At the r²SCAN+rVV10 level, a free-standing 2D crystal of TlGeF2Br (P21/m, no. 11) (thickness of 2 layers) (remark: doubtful: the cell may not be fully relaxed) shows a calculated smallest direct gap of 2.745 eV.